- Ca3SiO (Pm-3m): r2SCAN+SOC (remark: The undoped crystal's own electrons and holes change the coefficient by 10 μV/K or more up to 10¹⁸ per cm³ at 300 K, up to 10¹⁹ at 600 K and up to 10¹⁹ at 900 K, and the second set's often at heavier doping and lower temperature too. Those values hang on the gap, and on giving electrons and holes the same relaxation time. r2SCAN usually makes a gap too narrow. HSE06 gives these bands a gap of 0.46 eV) undoped carriers of each sign (300 K) 1.2e+17 per cm³, undoped carriers of each sign (600 K) 2.5e+18 per cm³, undoped carriers of each sign (900 K) 9.8e+18 per cm³
- InAgTeSe (Cc): r2SCAN+SOC (remark: The undoped crystal's own electrons and holes change the coefficient by 10 μV/K or more up to 10¹⁸ per cm³ at 600 K and up to 10¹⁹ at 900 K, and the second set's often at heavier doping and lower temperature too. Those values, of which some even have their sign reversed, hang on the gap, and on giving electrons and holes the same relaxation time. r2SCAN usually makes a gap too narrow. HSE06 gives these bands a gap of 0.81 eV) undoped carriers of each sign (300 K) 1.2e+15 per cm³, undoped carriers of each sign (600 K) 1.9e+17 per cm³, undoped carriers of each sign (900 K) 1.5e+18 per cm³
- Sn2RuNiTa2 (I-42d): r2SCAN+SOC (remark: The undoped crystal's own electrons and holes change the coefficient by 10 μV/K or more up to 10¹⁹ per cm³ at 600 K and up to 10²⁰ at 900 K, and the second set's often at heavier doping and lower temperature too. Those values, of which some even have their sign reversed, hang on the gap, and on giving electrons and holes the same relaxation time. HSE06 gives these bands a gap of 0.64 eV) undoped carriers of each sign (300 K) 5.7e+15 per cm³, undoped carriers of each sign (600 K) 1.1e+18 per cm³, undoped carriers of each sign (900 K) 1.1e+19 per cm³
- In2Te3 (Imm2): HSE06+SOC undoped carriers of each sign (600 K) 3.6e+15 per cm³, undoped carriers of each sign (900 K) 1.5e+17 per cm³
- CuLaTeS (P21/c): HSE06+SOC undoped carriers of each sign (600 K) 6.2e+15 per cm³, undoped carriers of each sign (900 K) 2.2e+17 per cm³
- InYS2 (R3m): HSE06+SOC undoped carriers of each sign (900 K) 1.1e+16 per cm³
- ordered SnSe0.25S0.75 (Pm): HSE06+SOC undoped carriers of each sign (600 K) 2.5e+15 per cm³, undoped carriers of each sign (900 K) 1.2e+17 per cm³
- MoN2 (P-6m2): HSE06+SOC undoped carriers of each sign (600 K) 4.2e+14 per cm³, undoped carriers of each sign (900 K) 3.8e+16 per cm³
- ordered Ga0.5Al0.5P (I-42d): r2SCAN+SOC undoped carriers of each sign (900 K) 9.3e+14 per cm³
- antifluorite PbMg2: HSE06+SOC undoped carriers of each sign (300 K) 1e+20 per cm³, undoped carriers of each sign (600 K) 1.3e+20 per cm³, undoped carriers of each sign (900 K) 1.7e+20 per cm³
- monoclinic ZnAs2: r2SCAN+SOC (remark: The undoped crystal's own electrons and holes change the coefficient by 10 μV/K or more up to 10¹⁸ per cm³ at 600 K and up to 10¹⁹ at 900 K, and the second set's often at heavier doping and lower temperature too. Those values hang on the gap, and on giving electrons and holes the same relaxation time. r2SCAN usually makes a gap too narrow. HSE06 gives these bands a gap of 0.91 eV) undoped carriers of each sign (300 K) 3.3e+14 per cm³, undoped carriers of each sign (600 K) 1.5e+17 per cm³, undoped carriers of each sign (900 K) 1.9e+18 per cm³
- Cs2PdI2Br4 (I4/mmm): r2SCAN+SOC (remark: The undoped crystal's own electrons and holes change the coefficient by 10 μV/K or more up to 10¹⁹ per cm³ at 600 K and up to 10²⁰ at 900 K, and the second set's often at heavier doping and lower temperature too. Those values, of which some even have their sign reversed, hang on the gap, and on giving electrons and holes the same relaxation time. r2SCAN usually makes a gap too narrow. HSE06 gives these bands a gap of 1.02 eV) undoped carriers of each sign (300 K) 3.6e+15 per cm³, undoped carriers of each sign (600 K) 9.5e+17 per cm³, undoped carriers of each sign (900 K) 8.9e+18 per cm³
- In4Te3 (Pnnm): HSE06+SOC undoped carriers of each sign (300 K) 7.2e+14 per cm³, undoped carriers of each sign (600 K) 1.5e+17 per cm³, undoped carriers of each sign (900 K) 1.7e+18 per cm³
- Ag2Al2Te3Se (C2): r2SCAN+SOC undoped carriers of each sign (900 K) 1.7e+15 per cm³
- WMoSe3S (P-6m2): HSE06+SOC undoped carriers of each sign (600 K) 1.7e+16 per cm³, undoped carriers of each sign (900 K) 3.9e+17 per cm³
- skutterudite IrP3: HSE06+SOC undoped carriers of each sign (600 K) 2.5e+16 per cm³, undoped carriers of each sign (900 K) 5.9e+17 per cm³
- Cu2CdSiS4 (Pmn21): r2SCAN+SOC undoped carriers of each sign (900 K) 8.8e+15 per cm³
- BaAg2Hg2O4 (P4/nbm): r2SCAN+SOC undoped carriers of each sign (900 K) 1.3e+16 per cm³
- Ba4AsPO (Cmcm): HSE06+SOC undoped carriers of each sign (600 K) 2.6e+14 per cm³, undoped carriers of each sign (900 K) 3.1e+16 per cm³
- Ca5As4 (Cmce): r2SCAN+SOC (remark: The undoped crystal's own electrons and holes change the coefficient by 10 μV/K or more up to 10¹⁹ per cm³ at 600 K and up to 10²⁰ at 900 K, and the second set's often at heavier doping and lower temperature too. Those values, of which some even have their sign reversed, hang on the gap, and on giving electrons and holes the same relaxation time. r2SCAN usually makes a gap too narrow. HSE06 gives these bands a gap of 0.80 eV) undoped carriers of each sign (300 K) 7.4e+15 per cm³, undoped carriers of each sign (600 K) 2.2e+18 per cm³, undoped carriers of each sign (900 K) 1.8e+19 per cm³
- Sr3Si2As4 (C2/c): HSE06+SOC undoped carriers of each sign (900 K) 1.2e+16 per cm³
- FePSe (P21/c): r2SCAN+SOC (remark: The undoped crystal's own electrons and holes change the coefficient by 10 μV/K or more up to 10¹⁸ per cm³ at 300 K, up to 10²⁰ at 600 K and up to 10²⁰ at 900 K, and the second set's often at heavier doping and lower temperature too. Those values, of which some even have their sign reversed, hang on the gap, and on giving electrons and holes the same relaxation time. r2SCAN usually makes a gap too narrow. HSE06 gives these bands a gap of 0.94 eV) undoped carriers of each sign (300 K) 2.4e+17 per cm³, undoped carriers of each sign (600 K) 1.3e+19 per cm³, undoped carriers of each sign (900 K) 7.5e+19 per cm³
- CrYLaN4 (P21/m): r2SCAN+SOC undoped carriers of each sign (900 K) 1.4e+16 per cm³
- SnSrTe2 (P4/mmm): HSE06+SOC undoped carriers of each sign (300 K) 1.1e+14 per cm³, undoped carriers of each sign (600 K) 4.9e+16 per cm³, undoped carriers of each sign (900 K) 6.8e+17 per cm³